w-CuI with a 180° domain wall on (10-10), zigzag-type domain wall, IDB* configuration, strained biaxially by -3% transverse to the polar axis
functional: r²SCAN
remark: not checked against measurements
change in polarization across the domain wall: 57.2 μC/cm²

the 180° domain wall on (010) in polar orthorhombic (Pca21) ZrO2, with the tetragonal pattern kept and the polar layers in register, strained across the polar axis by -1.5% along a and 0% along b
functional: PBEsol
remark: not checked against measurements
polarisation change across the wall, with oxygen remaining in its cation tetrahedron: 113.1 μC/cm²

180° ferroelectric domain wall parallel to (110) in the polar orthorhombic (Pca2_1) phase of Hf0.5Zr0.5O2, a twin that exchanges a and b, by the operation (b,-a,-c), cations ordered in planes that alternate along c
functional: r²SCAN
remark: not checked against measurements
polarisation change across the wall, with oxygen remaining in its cation tetrahedron: 103.7 μC/cm²

w-AgI with a 180° domain wall on (10-10), zigzag-type domain wall, IDB* configuration, strained biaxially by -3% transverse to the polar axis
functional: PBEsol
remark: not checked against measurements
change in polarization across the domain wall: 50.4 μC/cm²

180° ferroelectric domain wall on (110) in tetragonal BaTiO3, both lattice directions normal to the polar axis strained by -0.5%
functional: r²SCAN
remark: not checked against measurements
change in polarization across the domain wall: 85.8 μC/cm²

180° ferroelectric domain wall parallel to (010) in the polar orthorhombic (Pca2_1) phase of HfO2, wall model: tetragonal pattern reversed, polar layers in register (local Pbca symmetry), ε_biaxial = -3% across the polar axis
functional: r²SCAN
remark: not checked against measurements
ΔP across the wall, with O crossing the cation plane: 133.9 μC/cm²

the 180° domain wall on (10-10) in R3c LiNbO3, the X wall, at -2% biaxial strain across the polar axis
functional: r2SCAN+rVV10
remark: not checked against measurements
change in polarization across the domain wall: 174.6 μC/cm²
expansion perpendicular to the domain wall: 1 pm
largest Bloch-like polar displacement in the wall: 0.000 Å

180° ferroelectric domain wall parallel to (100) in the polar orthorhombic (Pca2_1) phase of Hf0.75Zr0.25O2, with the tetragonal pattern kept and the polar layers in register, cations ordered with one Zr in each 12-atom cell
functional: r2SCAN+rVV10
remark: not checked against measurements
polarisation change across the wall, with oxygen remaining in its cation tetrahedron: 108.0 μC/cm²
expansion perpendicular to the domain wall: 2 pm